IrFeCaGe2 in C2; GGA-PBEsol (remark: doubtful: it relaxed to a cell whose proportions differ from the given one's by over 8%); density of electronic states g(E) within roughly 0.4 eV on either side of the Fermi level 0.639 states/eV per atom; spin polarization around the Fermi energy -30.27 %; maximum local spin moment 1.154 Bohr magnetons; energy relative to the I-4m2 ordering -10.50 meV per atom
GaInAu4Ag2Mg4 in P2/m; r²SCAN; density of electronic states g(E) within roughly 0.4 eV on either side of the Fermi level 0.242 states/eV per atom